With r2SCAN+rVV10, we obtain for wurtzite AlN with Zn on 18.8% of the cation sites and compensating vacancies on 6.25% of the N sites (zero stress, one Al<sub>39</sub>Zn<sub>9</sub>N<sub>45</sub> special quasirandom structure (SQS)) a calculated density of 3.635 g/cc, an effective frequency of polar phonons polarized perpendicular to c of 643 1/cm and an effective polar phonon frequency (∥ c) of 571 1/cm.
With r2SCAN+rVV10, we obtain for polar orthorhombic (Pca21) HfO2 with La on 6.25% of the cation sites and Mo on 3.12% of the cation sites (stress-free, one quasi-random Hf29La2MoO64 cell) a calculated density of 10.074 g/cc and an effective polar phonon frequency of 289 1/cm.
With rev-vdW-DF2, we obtain for solid HgBr2 (molecular crystal, space group Cmc21, 2 formula units per primitive cell) a calculated density of 6.263 g/cc, a shortest cell axis length of 4.441 Å, an intermediate lattice parameter of 6.915 Å, a longest lattice parameter of 12.447 Å and a frequency of the lowest optical mode at the Γ point of 14 1/cm.
Calculations on sulfur atoms randomly occupying carbon lattice sites in TaC in Fm-3m, no. 225 (24% of C sites, equivalent to 12.0 per 100 total lattice sites) with DFT (PBEsol) yield a theoretical density of 13.5 g/cc and a volume change relative to the perfect crystal with the same number of lattice sites (uncertainty at least 0.5 percentage points) of 11.0 %.
With DFT (PBEsol), we obtain for randomly placed interstitial H atoms in Cu in Fm-3m (5.8 per 100 lattice sites) a theoretical density of 9.20 g/cc and a volume change relative to the perfect crystal with the same number of lattice sites (uncertainty at least 0.5 percentage points) of 1.9 %.
With r2SCAN+rVV10, we obtain for Ba-substituted polar orthorhombic ZrO<sub>2</sub> with Ba on 6.25% of cation sites and 3.12% of the O sites vacant to compensate it ((111) layer biaxially strained by +2%, one Zr<sub>30</sub>Ba<sub>2</sub>O<sub>62</sub> quasirandom cell, no configurational averaging) (remark: the polar phase is strongly distorted) a calculated density of 5.924 g/cc and an effective polar phonon frequency of 232 1/cm.
With DFT (PBEsol), we obtain for randomly located oxygen interstitial defects (O_i) in VSi<sub>2</sub> in P6<sub>2</sub>22, no. 180 (3.2 defects per 100 lattice sites) (remark: the interstitials may not be on their most stable site) a theoretical density of 4.70 g/cc and a volume change relative to the perfect crystal with the same number of lattice sites (uncertainty at least 0.5 percentage points) of 2.4 %.
Calculations on monoclinic (P21/c) ZrO2 with Mg on 3.12% of the cation sites and compensating vacancies on 1.56% of the O sites (clamped to the polar phase's (111) plane at +2% biaxial strain, in its own lowest orientation, one quasi-random Zr31MgO63 cell) with r2SCAN+rVV10 yield a calculated density of 5.905 g/cc and an effective polar phonon frequency of 339 1/cm.
Calculations on Ce-doped tetragonal Hf<sub>0.5</sub>Zr<sub>0.5</sub>O<sub>2</sub> (P42/nmc) with 12.5% of the cation sites substituted (coherent with the (111) plane of the polar phase at -2% biaxial strain, in its own most stable orientation, one SQS supercell (Hf<sub>14</sub>Zr<sub>14</sub>Ce<sub>4</sub>O<sub>64</sub>)) with r2SCAN+rVV10 (remark: the tetragonal cell is distorted, and is tetragonal only on average) yield a calculated density of 8.113 g/cc and an effective polar phonon frequency of 217 1/cm.
Calculations on Hf<sub>0.5</sub>Zr<sub>0.5</sub>O<sub>2</sub>:Ge (polar orthorhombic, Pca2_1) with Ge on 6.25% of cation sites and 1.56% of O sites vacant, the vacancies uncompensated (zero stress, one Hf<sub>15</sub>Zr<sub>15</sub>Ge<sub>2</sub>O<sub>63</sub> special quasirandom structure (SQS)) with r2SCAN+rVV10 yield a calculated density of 8.049 g/cc and an effective polar phonon frequency of 298 1/cm.
With r2SCAN+rVV10, we obtain for P42/nmc tetragonal HfO<sub>2</sub>, Y on 6.25% of cation sites, compensating O vacancies on 1.56% of O sites (coherent with the (111) plane of the polar phase at -1% biaxial strain, in its own most stable orientation, one SQS supercell (Hf<sub>30</sub>Y<sub>2</sub>O<sub>63</sub>)) (remark: the tetragonal cell is distorted, and is tetragonal only on average) a calculated density of 10.260 g/cc and an effective polar phonon frequency of 248 1/cm.
Calculations on monoclinic P21/c HfO<sub>2</sub> with 3.12% cation-site Ca doping and 1.56% of O sites vacant for charge compensation (coherent with the (111) plane of the polar phase at -2% biaxial strain, in its own most stable orientation, one SQS supercell (Hf<sub>31</sub>CaO<sub>63</sub>)) with r2SCAN+rVV10 (remark: the monoclinic phase is strongly distorted) yield a calculated density of 9.982 g/cc and an effective polar phonon frequency of 307 1/cm.
With r2SCAN+rVV10, we obtain for wurtzite GaN with 33.3% Ca and 16.7% Nb on the cation sublattice (zero stress, one Ga<sub>24</sub>Ca<sub>16</sub>Nb<sub>8</sub>N<sub>48</sub> special quasirandom structure (SQS)) a calculated density of 4.672 g/cc, an effective frequency of polar phonons polarized perpendicular to c of 413 1/cm and an effective polar phonon frequency (∥ c) of 385 1/cm.
With r2SCAN+rVV10, we obtain for P42/nmc tetragonal HfO<sub>2</sub>, Y on 6.25% of cation sites, compensating O vacancies on 1.56% of O sites (zero stress, one Hf<sub>30</sub>Y<sub>2</sub>O<sub>63</sub> special quasirandom structure (SQS)) a calculated density of 10.255 g/cc and an effective polar phonon frequency of 169 1/cm.
Calculations on Ga-substituted polar orthorhombic Hf<sub>0.5</sub>Zr<sub>0.5</sub>O<sub>2</sub> with Ga on 18.8% of cation sites and 4.69% of the O sites vacant to compensate it (zero stress, one Hf<sub>13</sub>Zr<sub>13</sub>Ga<sub>6</sub>O<sub>61</sub> special quasirandom structure (SQS)) with r2SCAN+rVV10 yield a calculated density of 7.701 g/cc and an effective polar phonon frequency of 296 1/cm.
Calculations on monoclinic (P21/c) HfO2 with Mn on 6.25% of the cation sites and compensating vacancies on 3.12% of the O sites (stress-free, one quasi-random Hf30Mn2O62 cell) with r2SCAN+rVV10 yield a calculated density of 9.773 g/cc and an effective polar phonon frequency of 343 1/cm.
Calculations on Ti-doped tetragonal HfO<sub>2</sub> (P42/nmc) with 6.25% of the cation sites substituted (coherent with the (001) plane of the polar phase at -3% biaxial strain, in its own most stable orientation, one SQS supercell (Hf<sub>30</sub>Ti<sub>2</sub>O<sub>64</sub>)) with r2SCAN+rVV10 (remark: the tetragonal cell is distorted, and is tetragonal only on average) yield a calculated density of 10.377 g/cc and an effective polar phonon frequency of 249 1/cm.
With rev-vdW-DF2, we obtain for solid Zr(C9H13)(C5H5)Cl2 (C9H13 has SMILES CCCCc1ccc[cH-]1) (molecular crystal, space group Pna21, 4 formula units per primitive cell) a calculated density of 1.602 g/cc, a shortest cell axis length of 6.576 Å, an intermediate lattice parameter of 10.425 Å and a longest lattice parameter of 21.068 Å.
With rev-vdW-DF2, we obtain for solid W(C2HF2N)(CO)5 (C2HF2N has SMILES [C-]#[N+]C(F)F) (molecular crystal, SG P-1, 2 f.u./primitive cell, hypothetical packing modeled on the Cr analog) a calculated density of 2.691 g/cc and a frequency of the lowest optical mode at the Γ point of 29 1/cm.
Calculations on randomly placed Al atoms on Ni sites in NiAl in Pm-3m (6.1 per 100 lattice sites, or 12% of the Ni sites) with DFT (PBEsol) yield a theoretical density of 5.58 g/cc and a volume change relative to the perfect crystal with the same number of lattice sites (uncertainty at least 0.5 percentage points) of 4.2 %.
With rev-vdW-DF2, we obtain for Mo<sub>2</sub>(O<sub>2</sub>CCF<sub>3</sub>)<sub>4</sub> in the solid state (P-1 molecular crystal with 1 formula unit in the primitive unit cell) a calculated density of 2.676 g/cc and a frequency of the lowest optical mode at the Γ point of 38 1/cm.
Calculations on wurtzite ZnO ((0001) film at +3% biaxial strain) with r2SCAN+rVV10 yield a calculated density of 5.632 g/cc, an effective frequency of polar phonons polarized perpendicular to c of 385 1/cm and an effective polar phonon frequency (∥ c) of 346 1/cm.
Calculations on chemical (antisite) disorder in Cu<sub>3</sub>Al in Pmmn, no. 59 (LRO parameter 0.75, ordered = 1, random = 0) with DFT (PBEsol) yield a theoretical density of 7.52 g/cc and a volume change relative to the perfect crystal with the same number of lattice sites (uncertainty at least 0.5 percentage points) of 0.8 %.
Calculations on monoclinic (P21/c) ZrO2 with Ti on 12.5% of the cation sites (clamped to the polar phase's (001) plane at +2% biaxial strain, in its own lowest orientation, one quasi-random Zr28Ti4O64 cell) with r2SCAN+rVV10 yield a calculated density of 5.654 g/cc and an effective polar phonon frequency of 336 1/cm.
With r2SCAN+rVV10, we obtain for polar o-ZrO<sub>2</sub> co-doped on the cation sublattice with Y (3.12%) and Ta (3.12%) (zero stress, one Zr<sub>30</sub>YTaO<sub>64</sub> special quasirandom structure (SQS)) a calculated density of 6.158 g/cc and an effective polar phonon frequency of 304 1/cm.
With r2SCAN+rVV10, we obtain for Sr-substituted polar orthorhombic HfO<sub>2</sub> with Sr on 3.12% of cation sites and 1.56% of the O sites vacant to compensate it ((111) layer biaxially strained by +3%, one Hf<sub>31</sub>SrO<sub>63</sub> quasirandom cell, no configurational averaging) a calculated density of 9.972 g/cc and an effective polar phonon frequency of 265 1/cm.
Calculations on P21/c Hf<sub>0.5</sub>Zr<sub>0.5</sub>O<sub>2</sub> with 3.12% of the cations replaced by Lu and 3.12% by Ta (zero stress, one Hf<sub>15</sub>Zr<sub>15</sub>LuTaO<sub>64</sub> special quasirandom structure (SQS)) with r2SCAN+rVV10 yield a calculated density of 8.131 g/cc and an effective polar phonon frequency of 346 1/cm.
Calculations on HfO<sub>2</sub>:Zr (space group P42/nmc, 50 at.% Zr on a cation basis, dopants successively filling neighboring cation planes ⊥ the polar phase's a axis) (no external stress, supercell composition Hf<sub>16</sub>Zr<sub>16</sub>O<sub>64</sub>) with r2SCAN+rVV10 yield a calculated density of 8.331 g/cc and an effective polar phonon frequency of 167 1/cm.
With DFT (PBEsol), we obtain for scandium atoms randomly occupying aluminum lattice sites in ScAl in Pm-3m, no. 221 (12% of Al sites, equivalent to 6.1 per 100 total lattice sites) a theoretical density of 3.17 g/cc and a volume change relative to the perfect crystal with the same number of lattice sites (uncertainty at least 0.5 percentage points) of 3.3 %.
Calculations on randomly distributed Al vacancies in Al<sub>3</sub>Sc in Pm-3m, no. 221 (16% of Al sites, equivalent to 12.0 per 100 total lattice sites) with DFT (PBEsol) yield a theoretical density of 2.82 g/cc and a volume change relative to the perfect crystal with the same number of lattice sites (uncertainty at least 0.5 percentage points) of -2.0 %.
Calculations on P42/nmc-phase Hf<sub>0.5</sub>Zr<sub>0.5</sub>O<sub>2</sub> (tetragonal) (coherent with the (001) plane of the polar phase at -3% biaxial strain, in its own most stable orientation, one SQS supercell (Hf<sub>16</sub>Zr<sub>16</sub>O<sub>64</sub>)) with r2SCAN+rVV10 yield a calculated density of 8.503 g/cc and an effective polar phonon frequency of 213 1/cm.
With r2SCAN+rVV10, we obtain for wurtzite AlN with 16.7% Ca and 16.7% Si on the cation sublattice ((0001) layer biaxially strained by +1%, one Al<sub>32</sub>Ca<sub>8</sub>Si<sub>8</sub>N<sub>48</sub> quasirandom cell, no configurational averaging) a calculated density of 3.195 g/cc, an effective frequency of polar phonons polarized perpendicular to c of 575 1/cm and an effective polar phonon frequency (∥ c) of 527 1/cm.